DFT results

With r2SCAN with HSE06 band edges, we obtain for nitrogen substituting for oxygen in CaBaO₂ (Pnma) (site 4c at 0.22 0.25 0.48) a number of unpaired electrons per defect of charge +3 of 2, a number of unpaired electrons per defect of charge +2 of 1, a number of unpaired electrons per defect of charge +1 of 0.00, a number of unpaired electrons per defect of charge 0 of 1 and a number of unpaired electrons per defect of charge -1 of 0.00.
With r2SCAN with HSE06 band edges, we obtain for the tin vacancy in tetragonal strontium stannate a number of unpaired electrons per defect of charge -2 of 0.00, a number of unpaired electrons per defect of charge -3 of 1 and a number of unpaired electrons per defect of charge -4 of 0.00.
With r2SCAN with HSE06 band edges, we obtain for niobium substituting for zirconium in tetragonal perovskite strontium zirconate (remark: The perfect crystal gains by a distortion that a defect or a carrier set off in another calculation, so it is probably unstable at 0 K, and these numbers are for the undistorted form) a number of unpaired electrons per defect of charge +1 of 0.00, a number of unpaired electrons per defect of charge 0 of 1, a number of unpaired electrons per defect of charge -1 of 2 and a number of unpaired electrons per defect of charge -2 of 3.
With r2SCAN with HSE06 band edges, we obtain for a magnesium-on-aluminum antisite defect in calcium titanate-type magnesium aluminate (remark: further charges may be stable) a number of unpaired electrons per defect of charge 0 of 1 and a number of unpaired electrons per defect of charge -1 of 0.00.
With r2SCAN with HSE06 band edges, we obtain for nitrogen substituting for oxygen in NbTaLi₂O₆ (R3) (site 9b at 0.05 0.7 0.28) a number of unpaired electrons per defect of charge +3 of 0.00, a number of unpaired electrons per defect of charge +2 of 1, a number of unpaired electrons per defect of charge +1 of 0.00 and a number of unpaired electrons per defect of charge -1 of 0.00.
Calculations on the sulfur vacancy in chalcopyrite copper aluminum disulfide with r2SCAN with HSE06 band edges yield a number of unpaired electrons per defect of charge +2 of 0.00, a number of unpaired electrons per defect of charge 0 of 0.00 and a number of unpaired electrons per defect of charge -1 of 1.
With r2SCAN with HSE06 band edges, we obtain for niobium substituting for zirconium in Zr₂CaTeO₈ (Cmmm) a number of unpaired electrons per defect of charge +1 of 0.00, a number of unpaired electrons per defect of charge 0 of 1 and a number of unpaired electrons per defect of charge -1 of 0.00.
With r2SCAN with HSE06 band edges, we obtain for phosphorus substituting for silicon in K₃ErSi₃O₁₀H₂ (Pnma) (site 8d at 0.1 0.6 0.91) a number of unpaired electrons per defect of charge +1 of 0.00, a number of unpaired electrons per defect of charge 0 of 1 and a number of unpaired electrons per defect of charge -1 of 0.00.